Relaxed structures from a DFT study of these cases:
- MoCl5 adsorbed on a full inhibitor layer of hexanethiol (bound by HexSH → C6H13S* + ½ H2; 5.9 per nm²) on bare Mo(110)
- the reaction [C6H13S]* + MoCl5 → Cl* + [C6H13S]MoCl4* at a full inhibitor layer of hexanethiol (bound by HexSH → C6H13S* + ½ H2; 5.9 per nm²) on bare Mo(110)
- the reaction MoCl5 → MoCl4* + Cl* at a full inhibitor layer of hexanethiol (bound by HexSH → C6H13S* + ½ H2; 5.9 per nm²) on bare Mo(110)
- MoCl5 adsorbed on a full inhibitor layer of hexanethiol (bound by HexSH → C6H13S* + ½ H2; 5.9 per nm²), less one molecule per cell, on bare Mo(110)
- the reaction MoCl5 → MoCl5* (between the inhibitors) at a full inhibitor layer of hexanethiol (bound by HexSH → C6H13S* + ½ H2; 5.9 per nm²), less one molecule per cell, on bare Mo(110)
- the reaction [C6H13S]* + MoCl5 → Cl* + [C6H13S]MoCl4* at a full inhibitor layer of hexanethiol (bound by HexSH → C6H13S* + ½ H2; 5.9 per nm²), less one molecule per cell, on bare Mo(110)

They can include metastable forms and reference structures, such as a clean host or a free molecule. Learned potentials proposed many of the starting structures, and made any amorphous part.

A slab (C48Cl5H104Mo89S8, net moment 0.6 μB), relaxed in r2SCAN+rVV10 with the first 44 atoms held:
254
Lattice="12.9631 0 0 -6.1003 11.8623 0 0 0 32.5" pbc="T T F"
Mo 6.482 0 6
Mo 9.15 0.539 6
Mo 11.819 1.078 6
Mo 1.525 1.618 6
Mo 4.194 2.157 6
Mo 6.863 2.696 6
Mo 9.532 3.235 6
Mo -0.762 3.774 6
Mo 1.906 4.314 6
Mo 4.575 4.853 6
Mo 7.244 5.392 6
Mo -3.05 5.931 6
Mo -0.381 6.47 6
Mo 2.288 7.01 6
Mo 4.957 7.549 6
Mo 7.625 8.088 6
Mo -2.669 8.627 6
Mo 0 9.166 6
Mo 2.669 9.706 6
Mo 5.338 10.245 6
Mo -4.957 10.784 6
Mo -2.288 11.323 6
Mo 0 0 8.223
Mo 2.669 0.539 8.223
Mo 5.338 1.078 8.223
Mo 8.007 1.618 8.223
Mo 10.676 2.157 8.223
Mo 0.381 2.696 8.223
Mo 3.05 3.235 8.223
Mo 5.719 3.774 8.223
Mo 8.388 4.314 8.223
Mo -1.906 4.853 8.223
Mo 0.763 5.392 8.223
Mo 3.431 5.931 8.223
Mo 6.1 6.47 8.223
Mo 8.769 7.01 8.223
Mo -1.525 7.549 8.223
Mo 1.144 8.088 8.223
Mo 3.813 8.627 8.223
Mo 6.482 9.166 8.223
Mo -3.813 9.706 8.223
Mo -1.144 10.245 8.223
Mo 1.525 10.784 8.223
Mo 4.194 11.323 8.223
Mo 9.159 0.533 10.422
Mo 1.53 1.626 10.426
Mo -0.781 3.758 10.429
Mo 7.248 5.376 10.396
Mo -3.047 5.974 10.421
Mo 2.29 6.978 10.44
Mo 4.94 7.526 10.408
Mo 2.642 9.709 10.449
Mo 5.37 10.232 10.409
Mo -2.278 11.329 10.439
Mo 11.848 1.097 10.471
Mo 4.204 2.165 10.475
Mo 6.86 2.693 10.489
Mo 9.556 3.232 10.473
Mo 1.91 4.317 10.464
Mo 4.561 4.836 10.456
Mo -0.393 6.464 10.472
Mo 7.617 8.103 10.456
Mo -2.665 8.656 10.459
Mo 0.021 9.176 10.464
Mo -4.988 10.754 10.485
Mo 0.402 11.858 10.512
Mo 2.672 0.548 12.522
Mo 8.426 4.403 12.531
Mo 3.793 8.655 12.51
Mo 4.264 11.346 12.519
Mo 10.661 2.135 12.633
Mo 0.745 5.35 12.564
Mo 6.115 6.43 12.555
Mo 8.732 7.015 12.614
Mo -1.508 7.589 12.586
Mo 5.359 1.023 12.699
Mo 7.996 1.737 12.741
Mo 0.422 2.722 12.699
Mo 3.068 3.179 12.658
Mo 5.724 3.814 12.721
Mo -1.971 4.935 12.745
Mo 3.396 6.02 12.697
Mo 1.138 8.083 12.721
Mo 6.358 9.055 12.668
Mo -3.862 9.725 12.744
Mo -1.223 10.235 12.724
Mo 1.653 10.86 12.702
Mo -6.083 11.83 12.686
S 4.927 7.503 14.323
S 9.17 0.256 14.403
S -1.191 3.347 14.435
S -2.674 6.559 14.44
S 0.429 9.633 14.373
S 7.427 3.504 14.45
S 1.748 6.338 14.517
S 7.376 10.14 14.458
Cl 1.151 1.378 14.767
Mo 3.613 1.369 14.786
Cl -2.606 10.692 14.832
Cl 4.066 3.763 14.873
Cl 5.906 0.926 15.191
H 11.521 1.449 15.869
H 0.348 4.917 15.854
H 2.046 4.491 15.996
C 1.341 5.323 16.032
H -0.473 8.22 15.999
H 2.683 10.413 16.024
C 11.348 2.513 16.051
H 10.274 2.675 16.134
H 7.849 5.182 16.084
C 5.011 7.03 16.122
C 0.242 9.04 16.113
C 3.215 11.364 16.098
C 7.713 4.101 16.194
C -2.336 6.138 16.214
H 4.365 6.152 16.197
H -4.266 9.347 16.24
C 7.639 9.601 16.206
H 4.284 11.149 16.185
H 10.326 5.093 16.299
H -1.251 6.189 16.318
H 6.046 6.7 16.257
H 1.219 8.602 16.326
H 7.061 8.688 16.348
H 8.665 3.661 16.502
H 5.678 4.23 16.853
H 5.153 9.027 16.939
H -5.174 11.625 16.902
H 8.848 7.014 17.048
H -1.188 10.389 17.027
H 7.759 0.572 17.131
H 6.413 2.676 17.141
C 4.632 8.088 17.139
H 3.563 8.317 17.07
C 8.823 0.352 17.246
H 9.335 1.316 17.247
H 0.18 2.677 17.227
C 6.606 3.75 17.168
H 2.196 6.884 17.241
H -2.681 8.014 17.222
C -0.186 9.996 17.209
C 7.325 10.687 17.216
H 0.476 10.862 17.247
Cl 3.247 1.287 17.274
C -0.862 3.013 17.269
H -0.848 4.106 17.282
C 1.447 6.092 17.335
C -3.039 6.979 17.255
H 6.243 10.864 17.272
H 0.502 6.603 17.548
H 2.856 4.865 18.404
C 1.828 5.224 18.531
H 6.063 7.312 18.526
C 4.994 7.568 18.529
H -0.764 8.352 18.483
C -0.14 9.253 18.545
H -3.999 10.193 18.489
H 11.409 1.447 18.593
C 11.433 2.543 18.559
H 10.385 2.874 18.55
C 6.927 4.199 18.594
H 1.21 4.323 18.564
H 7.18 5.267 18.586
H 9.796 5.337 18.637
C -2.798 6.372 18.636
C -5.085 10.318 18.586
H 2.495 10.528 18.567
C 2.988 11.509 18.57
H 4.468 6.622 18.708
H 0.881 8.89 18.726
H 4.062 11.303 18.661
H -1.716 6.303 18.817
H 7.481 9.347 18.912
H 5.553 1.875 19.024
H 7.819 3.673 18.964
H 4.837 4.324 19.072
H 1.114 0.475 19.286
C 5.754 3.957 19.548
H 5.241 9.47 19.51
H 8.438 7.215 19.61
H -1.633 10.402 19.589
C -5.358 11.371 19.648
H 7.546 0.642 19.67
H -0.771 4.17 19.744
C 4.734 8.515 19.69
C -0.594 10.081 19.738
C 8.616 0.446 19.773
H 9.101 1.429 19.772
C -0.864 3.079 19.82
C 1.684 5.999 19.834
H 2.23 6.95 19.754
C -3.444 7.134 19.783
H -3.065 8.163 19.804
H 3.664 8.748 19.76
H -0.004 11.003 19.796
H 6.52 11.484 19.797
C 5.561 2.492 19.929
H 0.158 2.686 19.893
H 0.629 6.28 19.968
H 3.406 2.48 20.085
H 6.421 2.179 20.528
H 5.888 4.553 20.46
C 4.275 2.227 20.697
H -3.616 10.929 20.8
H 6.283 7.663 20.897
H 4.19 1.171 20.965
H 10.299 3.111 20.982
H 3.23 5.02 20.955
C 5.222 7.921 21.006
H -1.064 8.393 20.985
C -0.464 9.309 21.047
C -4.693 11.036 20.975
C 11.326 2.739 21.086
H 1.654 4.286 21.13
C 2.165 5.252 21.068
H 9.318 5.466 21.122
C -3.193 6.466 21.129
H 2.273 10.644 21.107
C 2.786 11.613 21.099
H 11.245 1.65 21.179
H 4.7 6.973 21.186
H 0.574 8.974 21.161
H 3.856 11.385 21.173
H -2.114 6.306 21.25
H -5.043 10.055 21.322
H 4.228 2.813 21.62
H 1.538 1.198 21.72
C 1.166 0.224 22.048
H 5.582 9.786 22.051
H 8.157 7.415 22.228
C 5.043 8.846 22.2
H -1.922 10.432 22.197
H 0.099 0.33 22.262
C 8.451 0.575 22.303
H 7.386 0.812 22.252
H 8.994 1.522 22.345
C -1.013 3.324 22.345
H -0.95 4.413 22.276
C 1.937 6.044 22.347
H 2.466 7.001 22.315
C -3.726 7.269 22.307
H -3.263 8.259 22.344
C -0.879 10.117 22.268
H 3.989 9.093 22.354
H -0.27 11.019 22.363
H -0.001 2.944 22.497
H 0.874 6.264 22.486
H -4.43 11.835 22.984
H 5.416 8.39 23.119
H 8.63 0.044 23.241
H 11.366 3.08 23.234
H 2.283 5.501 23.229
H -0.767 9.541 23.189
H 9.436 6.77 23.257

A slab (C48Cl5H104Mo89S8, net moment 0.7 μB), relaxed in r2SCAN+rVV10 with the first 44 atoms held:
254
Lattice="12.9631 0 0 -6.1003 11.8623 0 0 0 32.5" pbc="T T F"
Mo 6.482 0 6
Mo 9.15 0.539 6
Mo 11.819 1.078 6
Mo 1.525 1.618 6
Mo 4.194 2.157 6
Mo 6.863 2.696 6
Mo 9.532 3.235 6
Mo -0.762 3.774 6
Mo 1.906 4.314 6
Mo 4.575 4.853 6
Mo 7.244 5.392 6
Mo -3.05 5.931 6
Mo -0.381 6.47 6
Mo 2.288 7.01 6
Mo 4.957 7.549 6
Mo 7.625 8.088 6
Mo -2.669 8.627 6
Mo 0 9.166 6
Mo 2.669 9.706 6
Mo 5.338 10.245 6
Mo -4.957 10.784 6
Mo -2.288 11.323 6
Mo 0 0 8.223
Mo 2.669 0.539 8.223
Mo 5.338 1.078 8.223
Mo 8.007 1.618 8.223
Mo 10.676 2.157 8.223
Mo 0.381 2.696 8.223
Mo 3.05 3.235 8.223
Mo 5.719 3.774 8.223
Mo 8.388 4.314 8.223
Mo -1.906 4.853 8.223
Mo 0.763 5.392 8.223
Mo 3.431 5.931 8.223
Mo 6.1 6.47 8.223
Mo 8.769 7.01 8.223
Mo -1.525 7.549 8.223
Mo 1.144 8.088 8.223
Mo 3.813 8.627 8.223
Mo 6.482 9.166 8.223
Mo -3.813 9.706 8.223
Mo -1.144 10.245 8.223
Mo 1.525 10.784 8.223
Mo 4.194 11.323 8.223
Mo 9.155 0.532 10.416
Mo 1.536 1.627 10.432
Mo -0.785 3.755 10.431
Mo 7.249 5.38 10.398
Mo -3.047 5.976 10.421
Mo 2.291 6.972 10.441
Mo 4.946 7.53 10.416
Mo 2.639 9.701 10.447
Mo 5.365 10.227 10.401
Mo -2.281 11.334 10.443
Mo 11.849 1.105 10.46
Mo 4.205 2.168 10.482
Mo 6.862 2.697 10.483
Mo 9.556 3.234 10.468
Mo 1.902 4.303 10.479
Mo 4.561 4.836 10.46
Mo -0.393 6.46 10.475
Mo 7.617 8.105 10.458
Mo -2.661 8.653 10.457
Mo 0.023 9.173 10.459
Mo -4.976 10.754 10.468
Mo 0.402 11.857 10.505
Mo 8.427 4.402 12.527
Mo 3.799 8.65 12.511
Mo 4.244 11.326 12.508
Mo 2.684 0.547 12.557
Mo 10.658 2.115 12.615
Mo 0.742 5.335 12.561
Mo 6.12 6.444 12.551
Mo 8.739 7.028 12.618
Mo -1.508 7.597 12.586
Mo 6.866 11.837 12.587
Mo 5.386 1.038 12.685
Mo 7.997 1.731 12.729
Mo 3.071 3.159 12.666
Mo 5.736 3.824 12.726
Mo 3.398 6.019 12.7
Mo 1.14 8.067 12.723
Mo 6.37 9.084 12.705
Mo -3.885 9.732 12.741
Mo -1.217 10.233 12.708
Mo 1.654 10.854 12.699
Mo 0.433 2.669 12.791
Mo -1.98 4.935 12.759
S 4.963 7.543 14.328
S 9.174 0.262 14.4
S -1.273 3.314 14.429
S -2.672 6.566 14.437
S 0.423 9.626 14.362
S 7.445 3.515 14.46
S 1.742 6.336 14.509
S 7.363 10.307 14.451
Mo 3.672 1.443 14.81
Cl -2.615 10.781 14.775
Cl 4.102 3.841 14.862
Cl 1.298 1.87 15.044
Cl 5.95 0.901 15.146
H 11.522 1.485 15.934
H 0.347 4.937 15.877
H 2.045 4.519 16.016
C 1.339 5.348 16.045
H -0.444 8.209 15.998
H 2.662 10.431 16.028
C 11.296 2.545 16.078
H 10.214 2.661 16.137
H 7.807 5.242 16.061
C 5.066 7.095 16.129
C 0.25 9.047 16.107
C 3.195 11.381 16.105
C 7.709 4.16 16.19
C -2.363 6.212 16.227
H 4.449 6.196 16.214
C 7.626 9.806 16.213
H 4.262 11.164 16.206
H 10.287 5.175 16.344
H 6.111 6.802 16.266
H 1.236 8.634 16.328
H -4.272 9.58 16.267
H -1.28 6.257 16.352
H 7.071 8.879 16.358
H 8.676 3.761 16.508
H 5.671 4.227 16.851
H -5.261 11.842 16.872
H 8.813 7.142 16.977
H 5.164 9.092 16.953
H -1.21 10.385 16.989
H 7.725 0.579 17.131
C 4.652 8.145 17.14
H 3.581 8.358 17.053
C 8.791 0.372 17.247
H 9.291 1.341 17.245
H 6.459 2.705 17.165
C 6.616 3.786 17.172
H 2.221 6.901 17.244
C -3.083 7.095 17.222
H -2.705 8.123 17.171
C -0.206 10.006 17.188
H 0.443 10.881 17.226
C 7.273 10.893 17.205
Cl 3.443 1.23 17.316
H 0.079 2.784 17.308
C -0.965 3.111 17.3
H -0.957 4.203 17.268
C 1.451 6.13 17.339
H 6.185 11.031 17.261
H 0.517 6.666 17.539
H 2.815 4.876 18.435
H 10.249 3.023 18.545
C 1.796 5.263 18.547
H 6.066 7.369 18.542
C 4.997 7.621 18.532
H -0.787 8.373 18.474
C -0.168 9.278 18.531
H -4.034 10.462 18.477
C 11.295 2.686 18.585
C 6.922 4.277 18.588
H 1.152 4.381 18.582
H 7.152 5.349 18.551
H 9.669 5.497 18.642
C -2.898 6.521 18.626
C -5.122 10.564 18.579
H 2.48 10.552 18.576
C 2.962 11.539 18.577
H 11.263 1.592 18.652
H 4.471 6.673 18.7
H 0.853 8.921 18.726
H 4.038 11.346 18.67
H -1.824 6.428 18.839
H 7.465 9.592 18.926
H 7.825 3.782 18.972
H 5.615 1.935 19.091
H 4.828 4.358 19.058
H 1.014 0.741 19.226
C 5.754 4.034 19.547
H 8.344 7.467 19.512
H 5.253 9.508 19.542
H -1.673 10.437 19.546
C -5.411 11.632 19.622
H 7.504 0.648 19.678
H -0.919 4.342 19.738
C -3.553 7.33 19.735
C 4.724 8.559 19.698
H 3.657 8.811 19.747
C -0.637 10.116 19.711
C 8.578 0.474 19.776
H 9.041 1.467 19.768
C -1.019 3.253 19.841
C 1.659 6.053 19.843
H 2.225 6.991 19.76
H -3.12 8.338 19.763
H -0.049 11.04 19.765
H 6.469 11.705 19.799
H -0.001 2.858 19.937
C 5.607 2.579 19.976
H 0.61 6.355 19.969
H 3.453 2.509 20.13
H 5.868 4.665 20.438
H 6.477 2.31 20.583
H -3.617 11.309 20.732
C 4.328 2.304 20.753
H 6.215 7.617 20.91
C -4.693 11.358 20.936
H 10.132 3.321 20.987
H 3.18 5.054 20.979
C 5.171 7.937 21.015
H -1.121 8.443 20.972
C -0.521 9.36 21.029
H 4.272 1.256 21.059
C 11.157 2.947 21.107
H 1.592 4.346 21.148
C 2.119 5.304 21.084
H 9.015 5.713 21.091
C -3.399 6.662 21.096
H 2.283 10.67 21.115
C 2.769 11.654 21.104
H 11.072 1.86 21.223
H -2.344 6.397 21.244
H 4.595 7.021 21.191
H 0.516 9.025 21.16
H 3.845 11.456 21.179
H -4.98 10.367 21.308
H 1.452 1.537 21.649
H 4.262 2.92 21.655
C 1.137 0.549 21.998
H 8.043 7.813 22.136
H 5.632 9.777 22.064
H -1.987 10.512 22.137
H 0.071 0.604 22.236
C 5.039 8.87 22.21
C -0.949 10.184 22.234
C 8.411 0.605 22.307
H 7.339 0.808 22.258
H 8.923 1.569 22.346
H -1.103 4.639 22.262
H 2.428 7.06 22.32
C -3.87 7.532 22.253
H -3.289 8.456 22.305
H -0.332 11.08 22.33
C -1.186 3.554 22.357
C 1.895 6.106 22.359
H 4.001 9.177 22.359
H -0.182 3.162 22.53
H 0.834 6.331 22.496
H 1.675 0.34 22.925
H 5.382 8.392 23.13
H 8.609 0.083 23.246
H 11.179 3.342 23.246
H 2.239 5.567 23.244
H 9.195 7.017 23.21
H -0.863 9.617 23.163

A slab (C48H104Mo88S8), relaxed in r2SCAN+rVV10 with the first 44 atoms held:
248
Lattice="12.9631 0 0 -6.1003 11.8623 0 0 0 30" pbc="T T F"
Mo 6.482 0 6
Mo 9.15 0.539 6
Mo 11.819 1.078 6
Mo 1.525 1.618 6
Mo 4.194 2.157 6
Mo 6.863 2.696 6
Mo 9.532 3.235 6
Mo -0.762 3.774 6
Mo 1.906 4.314 6
Mo 4.575 4.853 6
Mo 7.244 5.392 6
Mo -3.05 5.931 6
Mo -0.381 6.47 6
Mo 2.288 7.01 6
Mo 4.957 7.549 6
Mo 7.625 8.088 6
Mo -2.669 8.627 6
Mo 0 9.166 6
Mo 2.669 9.706 6
Mo 5.338 10.245 6
Mo -4.957 10.784 6
Mo -2.288 11.323 6
Mo 0 0 8.223
Mo 2.669 0.539 8.223
Mo 5.338 1.078 8.223
Mo 8.007 1.618 8.223
Mo 10.676 2.157 8.223
Mo 0.381 2.696 8.223
Mo 3.05 3.235 8.223
Mo 5.719 3.774 8.223
Mo 8.388 4.314 8.223
Mo -1.906 4.853 8.223
Mo 0.763 5.392 8.223
Mo 3.431 5.931 8.223
Mo 6.1 6.47 8.223
Mo 8.769 7.01 8.223
Mo -1.525 7.549 8.223
Mo 1.144 8.088 8.223
Mo 3.813 8.627 8.223
Mo 6.482 9.166 8.223
Mo -3.813 9.706 8.223
Mo -1.144 10.245 8.223
Mo 1.525 10.784 8.223
Mo 4.194 11.323 8.223
Mo 1.55 1.59 10.419
Mo 6.854 2.714 10.433
Mo 4.567 4.868 10.448
Mo 7.265 5.386 10.427
Mo 9.9 5.954 10.447
Mo -0.375 6.445 10.408
Mo 4.954 7.547 10.441
Mo 2.651 9.722 10.436
Mo 5.352 10.22 10.425
Mo -4.973 10.795 10.441
Mo 6.488 0.014 10.497
Mo 9.173 0.552 10.452
Mo 11.805 1.07 10.466
Mo 4.201 2.137 10.451
Mo 9.528 3.214 10.502
Mo -0.769 3.769 10.469
Mo 1.913 4.31 10.483
Mo 2.271 7.013 10.476
Mo 7.621 8.1 10.453
Mo -2.677 8.633 10.46
Mo 0.004 9.168 10.471
Mo -2.273 11.308 10.452
Mo 0.372 2.668 12.533
Mo 2.653 0.585 12.633
Mo 5.287 1.042 12.623
Mo 3.004 3.239 12.631
Mo 5.737 3.813 12.583
Mo 8.384 4.342 12.635
Mo -1.882 4.915 12.603
Mo 6.077 6.453 12.58
Mo -1.506 7.551 12.584
Mo 1.146 8.097 12.594
Mo 3.766 8.63 12.616
Mo 6.499 9.182 12.632
Mo -3.839 9.658 12.601
Mo 1.496 10.748 12.625
Mo 4.217 11.301 12.566
Mo 7.971 1.645 12.741
Mo 0.77 5.419 12.711
Mo 3.434 5.937 12.654
Mo 8.768 6.976 12.685
Mo -1.087 10.291 12.697
Mo 6.867 11.79 12.659
Mo 10.687 2.163 12.779
S 9.481 0.703 14.373
S -0.94 3.509 14.351
S 5.292 7.87 14.358
S -2.321 8.934 14.357
S 6.375 2.373 14.456
S 2.393 4.767 14.515
S 1.28 0.67 14.654
S 9.052 5.543 14.69
H 4.87 0.61 15.28
H 6.818 5.463 15.633
C 5.535 1.336 15.764
H -5.093 10.465 15.947
H 4.217 5.112 16.039
C 7.798 5.146 16
H 3.104 6.504 16.031
H 6.98 8.039 15.99
H 3.91 2.64 16.127
C -0.642 3.188 16.137
H 7.782 4.056 16.061
C 3.167 5.415 16.09
C 5.895 7.963 16.097
C -4.58 11.412 16.135
C 9.484 0.387 16.19
H 0.441 3.065 16.196
H -1.932 7.521 16.219
C -2.189 8.583 16.169
H -3.507 11.218 16.206
H 6.342 0.784 16.251
H -1.098 2.215 16.329
H -0.243 9.469 16.253
H 2.72 11.389 16.322
H 10.507 0.051 16.383
H 5.655 6.989 16.531
H -3.195 8.718 16.574
H 5.638 10.044 16.581
C 4.77 2.259 16.688
H 9.686 2.43 16.839
H -0.694 5.219 16.835
H 5.393 3.126 16.946
H 4.233 9.045 16.932
C -1.162 9.461 16.851
H -1.525 10.495 16.87
H 8.057 1.8 16.988
H -2.218 4.374 16.992
C 5.33 9.065 16.962
C 9.113 1.536 17.105
H 2.315 3.763 17.14
C -1.137 4.249 17.093
H -0.091 0.385 17.291
H 1.377 1.331 17.298
C 2.459 4.836 17.303
H 8.155 6.832 17.311
C 1.002 0.302 17.355
H 1.458 5.272 17.374
C 8.154 5.737 17.352
H 9.176 5.447 17.623
H 3.838 0.611 17.689
C 4.317 1.556 17.961
H 6.177 5.581 18.194
H -0.272 8.068 18.228
H 3.429 7.163 18.299
C -0.858 8.994 18.275
H 7.173 4.16 18.431
C 7.197 5.257 18.438
C 5.824 8.84 18.389
H 6.92 8.887 18.4
H 6.232 0.685 18.462
C 9.411 1.124 18.545
H 3.549 2.156 18.462
C -0.762 3.84 18.515
H 4.246 4.667 18.474
H 10.475 0.863 18.616
H 0.319 3.656 18.555
C 3.223 5.032 18.613
H -1.227 2.871 18.74
H 5.578 7.813 18.677
H -3.631 11.441 18.749
C -4.711 11.603 18.719
H 8.865 0.198 18.776
H -2.63 7.867 18.787
H -0.214 9.739 18.76
C 5.451 1.289 18.942
H -5.166 10.622 18.881
H -2.794 9.594 19.012
C 3.241 6.47 19.128
C -2.095 8.76 19.137
H 5.92 2.246 19.205
H 1.111 6.743 19.163
H 9.547 3.126 19.333
H 4.165 9.822 19.338
H 5.612 10.803 19.267
H 2.778 4.39 19.386
H -0.699 5.814 19.378
C 5.255 9.781 19.438
H 2.085 9.01 19.539
C 9.089 2.167 19.604
H 8.009 2.344 19.635
C -1.122 4.831 19.613
H 1.502 1.653 19.692
H -2.209 4.977 19.654
H -0.069 0.894 19.82
C 7.561 5.747 19.83
H 4.075 6.602 19.825
H 7.561 6.844 19.843
C 1.958 6.869 19.842
C 1.01 0.684 19.855
H -1.632 11.527 19.94
H 8.59 5.442 20.063
C 4.993 0.588 20.211
C 1.987 8.298 20.363
C -1.769 8.596 20.614
H 4.255 1.219 20.721
H 5.601 5.502 20.678
H 1.788 6.176 20.674
H -1.069 7.764 20.732
H 0.769 11.468 20.677
H 10.659 1.58 20.939
H 6.66 4.132 20.921
H 0.464 4.157 20.889
C 6.634 5.228 20.921
H 1.078 8.551 20.91
C 5.615 9.339 20.851
H 6.706 9.26 20.935
C 9.575 1.741 20.983
C -0.613 4.348 20.967
H 5.236 8.322 21.01
H 2.837 8.446 21.034
H -1.241 9.489 20.968
C 1.376 0.162 21.238
C 6.139 0.264 21.158
H 9.142 0.766 21.232
H -1.067 3.376 21.18
H -3.514 7.438 21.167
H -3.66 11.766 21.256
H -3.713 9.177 21.375
H -5.263 11.092 21.426
H 6.665 1.172 21.462
C -3.002 8.352 21.472
H 9.622 3.74 21.815
H 5.443 11.284 21.793
H 3.981 10.311 21.891
C 5.073 10.266 21.929
H -0.297 6.219 22.023
C 9.245 2.747 22.074
C -0.879 5.3 22.124
H -0.312 11.627 22.064
H 1.636 2.086 22.205
H 8.165 2.838 22.214
H -1.933 5.585 22.17
C 1.072 1.16 22.346
C 6.993 5.757 22.303
H 6.927 6.848 22.33
H 0.011 1.426 22.356
H -2.747 8.254 22.53
H 8.017 5.484 22.572
H 5.36 9.937 22.93
H 9.681 2.465 23.034
H -0.615 4.845 23.081
H 6.33 5.361 23.074
H 1.323 0.76 23.33
